Simulation summary

the gas-phase reaction PtF2 → PtF + F / PBE0-D3(BJ) (remark: spin-orbit coupling is treated only roughly) / Pt-F bond distance to the departing ligand in the reactant complex: 1.821 Å / total Wiberg-Mayer bond order to the leaving ligand: 0.79 / relaxed force constant of the bond that breaks: 520 N/m / Bader fragment charge of the leaving ligand before dissociation: -0.53 e / electronic bond dissociation energy without fragment relaxation: 436 kJ/mol